[r2SCAN+U] MgCo4P12O36 (P1): nearest neighbours (P–O) = 1.46 Å, nearest neighbours (Co–O) = 1.93 Å, nearest neighbours (Mg–O) = 1.94 Å
[r2SCAN] Ra2Am(BO3)2 (C2/m): nearest neighbours (B–O) = 1.39 Å, nearest neighbours (Am–O) = 2.48 Å, nearest neighbours (Ra–O) = 2.88 Å
[r2SCAN+U] CoPtRuO6 (P-31c): nearest neighbours (Ru–O) = 1.95 Å, nearest neighbours (Pt–O) = 1.98 Å, nearest neighbours (Co–O) = 2.08 Å
[r2SCAN+U+rVV10] BiW2O2Cl8 (P-1): nearest neighbours (W–O) = 1.85 Å, nearest neighbours (W–Cl) = 2.33 Å, nearest neighbours (Bi–Cl) = 2.45 Å
[r2SCAN+rVV10] RbHgF (P4/nmm): nearest neighbours (Rb–F) = 2.74 Å, nearest neighbours (Hg–F) = 2.88 Å
[r2SCAN+U] RbGdMnO3 (Cmcm): nearest neighbours (Mn–O) = 1.95 Å, nearest neighbours (Gd–O) = 2.33 Å, nearest neighbours (Rb–O) = 3.00 Å
[r2SCAN] Rh5IrPt2 (I4/mmm): nearest neighbours (Rh–Ir) = 2.67 Å, nearest neighbours (Rh–Rh) = 2.67 Å, nearest neighbours (Pt–Pt) = 2.71 Å
[r2SCAN] LaPtZnGe2 (P4/nmm): nearest neighbours (Pt–Ge) = 2.49 Å, nearest neighbours (Zn–Ge) = 2.62 Å, nearest neighbours (La–Ge) = 3.32 Å
[r2SCAN] Rh2In (Pnma): nearest neighbours (Rh–In) = 2.71 Å, nearest neighbours (Rh–Rh) = 2.72 Å
[r2SCAN+rVV10] SrAgPaS4 (Imma): nearest neighbours (Pa–S) = 2.56 Å, nearest neighbours (Ag–S) = 2.67 Å, nearest neighbours (Sr–S) = 2.85 Å
[r2SCAN+U] Ca2CoVO6 (P21/m): nearest neighbours (V–O) = 1.86 Å, nearest neighbours (Co–O) = 1.89 Å, nearest neighbours (Ca–O) = 2.34 Å
[r2SCAN] Ta2Co3Ni3 (Pmmm): nearest neighbours (Ta–Co) = 2.52 Å, nearest neighbours (Co–Ni) = 2.53 Å, nearest neighbours (Ni–Ni) = 2.54 Å
[r2SCAN] CaCu2Zn (P63/mmc): nearest neighbours (Cu–Zn) = 2.45 Å, nearest neighbours (Ca–Cu) = 2.85 Å
[r2SCAN] Y2IrSn (P21/m): nearest neighbours (Y–Ir) = 2.79 Å, nearest neighbours (Ir–Sn) = 2.81 Å
[r2SCAN] VWSi4 (C2/m): nearest neighbours (Si–Si) = 2.55 Å, nearest neighbours (V–Si) = 2.55 Å, nearest neighbours (W–Si) = 2.60 Å
[r2SCAN] PtSnO4 (P2/m): nearest neighbours (Pt–O) = 1.99 Å, nearest neighbours (Sn–O) = 2.05 Å
[r2SCAN] Sc10Ge3As3 (P-62m): nearest neighbours (Sc–As) = 2.69 Å, nearest neighbours (Sc–Ge) = 2.70 Å
[r2SCAN+U] Cu3Fe4CmO12 (Im-3): nearest neighbours (Cu–O) = 1.86 Å, nearest neighbours (Fe–O) = 2.00 Å, nearest neighbours (Cm–O) = 2.61 Å
[r2SCAN+rVV10] Cs4Rb2BiAs (P-6m2): nearest neighbours (Rb–As) = 3.62 Å, nearest neighbours (Rb–Bi) = 3.62 Å, nearest neighbours (Cs–Cs) = 3.74 Å, nearest neighbours (Cs–As) = 3.78 Å
[r2SCAN] HfTiMnRu (F-43m): nearest neighbours (Hf–Mn) = 2.71 Å, nearest neighbours (Hf–Ru) = 2.71 Å, nearest neighbours (Ti–Mn) = 2.71 Å
[r2SCAN] Ba2SrZn9 (R-3m): nearest neighbours (Zn–Zn) = 2.44 Å, nearest neighbours (Ba–Zn) = 3.32 Å, nearest neighbours (Sr–Zn) = 3.59 Å
[r2SCAN+U+rVV10] VBr3 (C2/c): nearest neighbours (V–Br) = 2.51 Å
[r2SCAN] Hf3FeNi12 (P4/mmm): nearest neighbours (Fe–Ni) = 2.47 Å, nearest neighbours (Ni–Ni) = 2.47 Å, nearest neighbours (Hf–Ni) = 2.59 Å
[r2SCAN+U+rVV10] V2BrCl3 (C2/m): nearest neighbours (V–Cl) = 2.48 Å, nearest neighbours (V–Br) = 2.62 Å